Computed values

amorphous SiO<sub>2</sub> terminated by -OSi(CH₃)₃ at 2.1 nm⁻² and -OH at 2.1 nm⁻², etch step (*O)3Si(OSi(CH3)3) + HF(g) → (*O)3SiF + Si(CH3)3(OH)(g) (HF replacing OSi(CH3)3), initial d(Si-O) = 1.59, 1.61, 1.65, 1.65 Å at the reacting Si, 1.59 Å bond broken, cell area 1.45 nm² | HSE06-D3(BJ)//r²SCAN+rVV10 with a CCSD(T) cluster correction (remark: not checked against measurements; one patch of a glass that a learned potential made; one site of one small amorphous model) | reactant adsorption energy (negative if bound): -0.39 eV | energy of reaction for infinitely separated reactants and products: 0.25 eV | relative energy of the adsorbed product state (separated reactants = 0): -0.35 eV | E<sub>des</sub> of the gaseous product: 0.60 eV
(100) silicon with a 2×1 dimer reconstruction and every dimer atom singly F-terminated, etch step F2(g) → F (on a further Si and a further Si) + F (on the site's neighbour Si), with the surface's Si-Si parted (the first reaction of F2 near the Si-Si dimer bond of (*Si)2(*SiF)SiF; biaxially strained by -2%), lateral cell size: 1.14 nm² | rev-vdW-DF2//r²SCAN+rVV10 (remark: not checked against measurements) | reactant adsorption energy (negative if bound): -0.09 eV | reaction energy from separated reactants to product: -6.37 eV